With r²SCAN, we obtain for CaAu2 in P6/mmm an integrated solar absorptance A_sol of an optically flat surface of 39 %, a localised surface plasmon Q factor (−ε1/ε2) for 633 nm light of 0.63, a R(633 nm) of 50 %, a daylight transmittance at a film thickness of 10 nm of 50 %, a difference in %R between polarizations (λ = 633 nm) of 55 points and a second-largest principal plasma energy ħω_p as a fraction of the largest of 1.
Calculations on Zr2SiSb3 in P4/nmm, no. 129 with r²SCAN+rVV10 yield an integrated solar absorptance A_sol of an optically flat surface of 47 %, a localised surface plasmon Q factor (−ε1/ε2) for 633 nm light of 0.00 and a R(633 nm) of 54 %.
Calculations on SrRe2P2 in I4/mmm with r²SCAN yield an integrated solar absorptance A_sol of an optically flat surface of 46 %, a localised surface plasmon Q factor (−ε1/ε2) for 532 nm light of 0.31, a R(532 nm) of 48 % and a daylight transmittance at a film thickness of 10 nm of 39 %.
With r²SCAN, we obtain for Cd4Pd5Si in P4/mmm, no. 123 an integrated solar absorptance A_sol of an optically flat surface of 32 %, a localised surface plasmon Q factor (−ε1/ε2) for 633 nm light of 1.00, a R(633 nm) of 68 %, a daylight transmittance at a film thickness of 10 nm of 41 %, a difference in %R between polarizations (λ = 633 nm) of 14 points and an average interband ε2 from 800 to 2500 nm of 37.7.
Calculations on PdHf3N in Cmcm, no. 63 with r²SCAN+rVV10 yield an integrated solar absorptance A_sol of an optically flat surface of 45 %, a localised surface plasmon Q factor (−ε1/ε2) for 633 nm light of 0.01, a R(633 nm) of 54 % and a difference in %R between polarizations (λ = 633 nm) of 6 points.
Calculations on K5CdAs2 in P-3m1 with r²SCAN+rVV10 yield an integrated solar absorptance A_sol of an optically flat surface of 79 %, a localised surface plasmon Q factor (−ε1/ε2) for 1550 nm light of 0.00, a R(1550 nm) of 28 %, a daylight transmittance at a film thickness of 10 nm of 60 %, a difference in %R between polarizations (λ = 1550 nm) of 3 points and a second-largest principal plasma energy ħω_p as a fraction of the largest of 1.
Calculations on Zn2Cu3Ca in Cccm, no. 66 with r²SCAN yield an integrated solar absorptance A_sol of an optically flat surface of 20 %, a localised surface plasmon Q factor (−ε1/ε2) for 800 nm light of 2.36, a R(800 nm) of 87 %, a daylight transmittance at a film thickness of 10 nm of 46 %, a difference in %R between polarizations (λ = 800 nm) of 13 points and a second-largest principal plasma energy ħω_p as a fraction of the largest of 0.79.
Calculations on PtMg4Ba in Cmcm, no. 63 with r²SCAN+rVV10 yield an integrated solar absorptance A_sol of an optically flat surface of 28 %, a localised surface plasmon Q factor (−ε1/ε2) for 633 nm light of 1.00, a R(633 nm) of 70 %, a daylight transmittance at a film thickness of 10 nm of 37 %, a difference in %R between polarizations (λ = 633 nm) of 12 points and a second-largest principal plasma energy ħω_p as a fraction of the largest of 0.78.
Calculations on AlLi2Ge in Fm-3m, no. 225 with r²SCAN yield an integrated solar absorptance A_sol of an optically flat surface of 27 %, a localised surface plasmon Q factor (−ε1/ε2) for 250 nm light of 1.13, a R(250 nm) of 65 % and a daylight transmittance at a film thickness of 10 nm of 12 %.
With r²SCAN, we obtain for PdTe5 in P-3m1 an integrated solar absorptance A_sol of an optically flat surface of 21 %, a localised surface plasmon Q factor (−ε1/ε2) for 532 nm light of 1.47, a R(532 nm) of 79 % and a daylight transmittance at a film thickness of 10 nm of 19 %.
With r²SCAN, we obtain for Ni3PS4 in C2, no. 5 (wavelength: 633, thickness: 200) an integrated solar absorptance A_sol of an optically flat surface of 56 %, a daylight transmittance at a film thickness of 200 nm of 0.0 %, a width of the spectral range with hyperbolic behavior of 0.00 eV and a difference in %R between polarizations (λ = 633 nm) of 3 points.
With r²SCAN, we obtain for MoSe2S2 in R-3, no. 148 an integrated solar absorptance A_sol of an optically flat surface of 68 %, a daylight transmittance at a film thickness of 200 nm of 0.0 %, a second-largest principal plasma energy ħω_p as a fraction of the largest of 1, a R(555 nm) of 31 %, a localised surface plasmon Q factor (−ε1/ε2) for 555 nm light of 0.00 and a difference in %R between polarizations (λ = 555 nm) of 17 points.
With r²SCAN, we obtain for AlCr2B2 in Cmmm, no. 65 an integrated solar absorptance A_sol of an optically flat surface of 48 %, a localised surface plasmon Q factor (−ε1/ε2) for 633 nm light of 0.00, a R(633 nm) of 55 %, a difference in %R between polarizations (λ = 633 nm) of 14 points and a second-largest principal plasma energy ħω_p as a fraction of the largest of 0.53.
Calculations on SrPdCd2 in Cmcm with r²SCAN yield an integrated solar absorptance A_sol of an optically flat surface of 33 %, a localised surface plasmon Q factor (−ε1/ε2) for 633 nm light of 0.90, a R(633 nm) of 71 %, a daylight transmittance at a film thickness of 10 nm of 40 %, a difference in %R between polarizations (λ = 633 nm) of 20 points and an average interband ε2 from 800 to 2500 nm of 35.4.
With r²SCAN, we obtain for LiPt4In4 in R-3m an integrated solar absorptance A_sol of an optically flat surface of 31 %, a localised surface plasmon Q factor (−ε1/ε2) for 633 nm light of 1.09, a R(633 nm) of 72 % and a daylight transmittance at a film thickness of 10 nm of 39 %.
With r²SCAN, we obtain for Hg3Na5 in P6_3/mcm, no. 193 an integrated solar absorptance A_sol of an optically flat surface of 22 %, a localised surface plasmon Q factor (−ε1/ε2) for 633 nm light of 1.76, a R(633 nm) of 78 %, a daylight transmittance at a film thickness of 10 nm of 47 %, a difference in %R between polarizations (λ = 633 nm) of 10 points and a second-largest principal plasma energy ħω_p as a fraction of the largest of 0.74.
With r²SCAN+rVV10, we obtain for RhScP in Pnma, no. 62 an integrated solar absorptance A_sol of an optically flat surface of 52 %, a localised surface plasmon Q factor (−ε1/ε2) for 633 nm light of 0.00 and a R(633 nm) of 48 %.
Calculations on In3HgPd4 in Im-3m, no. 229 with r²SCAN yield an integrated solar absorptance A_sol of an optically flat surface of 29 %, a localised surface plasmon Q factor (−ε1/ε2) for 800 nm light of 5.65, a R(800 nm) of 92 % and a daylight transmittance at a film thickness of 10 nm of 54 %.
With r²SCAN, we obtain for Ba2BiSb2 in Immm an integrated solar absorptance A_sol of an optically flat surface of 54 %, a localised surface plasmon Q factor (−ε1/ε2) for 633 nm light of 0.00, a R(633 nm) of 47 %, a daylight transmittance at a film thickness of 10 nm of 37 % and a difference in %R between polarizations (λ = 633 nm) of 37 points.
With PBE, we obtain for YHBr in R-3m, no. 166 (wavelength: 633, thickness: 10) an integrated solar absorptance A_sol of an optically flat surface of 71 %, a light transmittance τv for a 10-nm-thick layer of 52 % and a width of the spectral range with hyperbolic behavior of 0.22 eV.
With r²SCAN+rVV10, we obtain for CaAs in P6_3/mmc, no. 194 an integrated solar absorptance A_sol of an optically flat surface of 57 %, a localised surface plasmon Q factor (−ε1/ε2) for 633 nm light of 0.00, a R(633 nm) of 46 %, a daylight transmittance at a film thickness of 10 nm of 76 % and a difference in %R between polarizations (λ = 633 nm) of 71 points.
With r²SCAN, we obtain for Heusler InPd2Lu an integrated solar absorptance A_sol of an optically flat surface of 32 %, a localised surface plasmon Q factor (−ε1/ε2) for 633 nm light of 1.63, a R(633 nm) of 74 % and a daylight transmittance at a film thickness of 10 nm of 56 %.
Calculations on ThBiTe in P4/nmm, no. 129 with r²SCAN yield an integrated solar absorptance A_sol of an optically flat surface of 52 %, a localised surface plasmon Q factor (−ε1/ε2) for 633 nm light of 0.00, a R(633 nm) of 35 % and a difference in %R between polarizations (λ = 633 nm) of 9 points.
Calculations on pyrite-type NiAs2 in Pa-3 with r²SCAN yield an integrated solar absorptance A_sol of an optically flat surface of 41 %, a localised surface plasmon Q factor (−ε1/ε2) for 633 nm light of 0.00, a R(633 nm) of 60 %, a daylight transmittance at a film thickness of 10 nm of 11 %, a difference in %R between polarizations (λ = 633 nm) of 0 points and an average interband ε2 from 800 to 2500 nm of 27.7.